First-principles data

amorphous InGaZnO$_{4}$ generated with a cooling rate of 3 K/ps, O atom (neighbours Ga at 1.90 Å (which has 4 O), Zn at 1.95 Å (4 O), In at 2.18 Å (5 O), In at 2.36 Å (6 O); 2.63 Å from the defect) at an O vacancy (charge 0; the missing O was bonded to 1 In, 1 Ga and 2 Zn; nearest metals Ga at 1.5 Å, Zn at 1.5 Å, In at 2.2 Å, Zn at 2.5 Å and Zn at 3.6 Å) by DFT-r2SCAN (remark: not checked against measurements; a learned potential made the glass; with the core hole its sign may differ) → O 1s XPS binding energy shift (initial-state approximation) referenced to the mean of all O sites in the defect-free film 0.44 eV, defect-induced initial-state shift in the O 1s binding energy of the same atom 0.36 eV